Simulation summary

GGA-PBE predicts that the ordered In₀.₂₅Al₀.₇₅(0001) surface (space group P6₃/mmc) (5.1 Å film) has a surface energy of 0.4 J/m².
PET-OMat-S (machine-learned potential) gives the (010) surface of In3P2Sb (space group Imm2) (19.4 Å film) a surface energy of 0.6 J/m².